First-principles data

HSE06 gives Ga substituting for Hf near the a-HfO2/a-InGaZn4O7 interface (1.0 Å into the amorphous HfO2 from interface 1, at a site bonded to 7 O) (remark: one site in one model; includes a wider rearrangement of the stack; involves a charge at which the stack's own anions bond to each other; not converged with the cell's size; this method missed its lab check) an ε(+1/-1) − E_VBM, a-InGaZn4O7 of 1.45 eV, a CTL (+1/-1) depth below the a-InGaZn4O7 CBM of 1.02 eV, an ε(+1/-1) − E_VBM, a-HfO2 of 1.18 eV and a CTL (+1/-1) depth below the a-HfO2 CBM of 4.37 eV.

r²SCAN gives interstitial O near the a-Al2O3/a-InGaZn4O7 interface (5.1 Å into the amorphous Al2O3 from interface 1, bonded to 3 Al at charge 0, bonded to 3 Al at charge -2) (remark: one site in one model; the defect moves or rebonds away from this site; the same calculation in HSE06 missed its lab check) an ε(0/-1) − E_VBM, a-InGaZn4O7 of 0.73 eV.